Simulation summary

| formula | space group | case | method | ΔE_f [eV] |
|---|---|---|---|---|
| rhombohedral BiHg2K12Te5 | R-3m | neutral tellurium vacancy, under tellurium-rich conditions | r²SCAN+rVV10 | 3.93 |
| trigonal Al4C4Hf | P-3m1 | neutral carbon vacancy, under carbon-rich conditions | r2SCAN | 0.98 |